DFT results

Q: What does LAK ΔSCF on r2SCAN geometries give for an In atom (with a share of the trapped electrons; neighbours O at 2.12, 2.21, 2.24 and 2.42 Å; nearest metal In at 2.77 Å; 4.03 Å from the defect) at interstitial H (charge -1; as a hydroxyl; nearest metals Zn at 2.4 Å, Zn at 2.4 Å, Ga at 2.5 Å, In at 2.9 Å and Ga at 2.9 Å) in low-density a-InGaZnO₄ (ρ = 5.53 g/cm³) (remark: not checked against measurements; a learned potential made the glass; metals trap two of the electrons, and in HSE06 such forms are almost never as stable as charge +1; includes a lasting rearrangement of the glass; without the cell's charged background, about 0.2 eV higher per unit of positive charge)?
A: The core-level In 3d binding-energy shift (relative to its element's mean in the defect-free film) is -0.24 eV.